DFT results

Q: What does LDA give for K4Na4SiGe3As8 [C2] (remark: doubtful: it includes the strain energy of another functional's geometry)?
A: The KNaGeAs2–KNaSiAs2 mixing energy (Ima2 endmembers as reference) is 0.437 meV per atom.

Q: What does LDA give for As8 Ge1 K4 Na4 Si3 [C2] (remark: doubtful: it includes the strain energy of another functional's geometry)?
A: The KNaGeAs2–KNaSiAs2 mixing energy (Ima2 endmembers as reference) is 0.420 meV per atom.

Task: estimate the LDA result for As4 Ge1 K2 Na2 Si1 [C2] (remark: doubtful: it includes the strain energy of another functional's geometry).
Answer: KNaGeAs2–KNaSiAs2 mixing energy (Ima2 endmembers as reference) 0.782 meV per atom